[r2SCAN+rVV10] Ge0.867Pt0.133Te (R3m), random alloy: mean nearest neighbour distances (Ge–Te) = 2.97 Å, mean nearest neighbour distances (Pt–Te) = 2.82 Å
[r²SCAN] Ga0.892Al0.108P (F-43m), randomly mixed alloy: mean nearest neighbour distances (Al–P) = 2.36 Å, mean nearest neighbour distances (Ga–P) = 2.36 Å
[r²SCAN] Cu2Hg0.25Mn0.75SiSe4 (Pmn2_1), randomly mixed alloy: mean nearest neighbour distances (Hg–Se) = 2.67 Å, mean nearest neighbour distances (Mn–Se) = 2.55 Å
[r²SCAN] Cr0.062Zr0.938O2 (P2_1/c), randomly mixed alloy: mean nearest neighbour distances (Zr–O) = 2.16 Å, mean nearest neighbour distances (Cr–O) = 2.12 Å
[r²SCAN] BeTe0.754Se0.246 (F-43m), random alloy: mean nearest neighbour distances (Be–Te) = 2.44 Å, mean nearest neighbour distances (Be–Se) = 2.29 Å
[r²SCAN] Ti0.25V0.75Au4 (I4/m), random alloy: mean nearest neighbour distances (Ti–Au) = 2.87 Å, mean nearest neighbour distances (V–Au) = 2.87 Å
[r²SCAN] Cu3As0.125Sb0.875Se4 (I-42m), random alloy: mean nearest neighbour distances (As–Se) = 2.48 Å, mean nearest neighbour distances (Sb–Se) = 2.61 Å
[r²SCAN] Zr0.75Sc0.25B12 (Fm-3m), randomly mixed alloy: mean nearest neighbour distances (Zr–B) = 2.75 Å, mean nearest neighbour distances (Sc–B) = 2.75 Å